α-cristobalite SiO$_{2}$(101) surface with 4.9 single silanol groups per nm², band of the Si-O stretch of OH bonded to Si (mixed with the motion of the slab's own bonds; 3 modes per cell) at the reacting site before the step O-HfBr3* + H2O → O-HfBr2(OH)* + HBr (earlier: HfBr4 binds at O-H and loses Br as HBr), lateral cell size 1.6 nm² | r²SCAN+rVV10 (remark: such values missed their lab check in r2SCAN+rVV10) | harmonic wavenumber (intensity-weighted mean): 970 cm-1 | harmonic wavenumber with D in place of H: 944 cm-1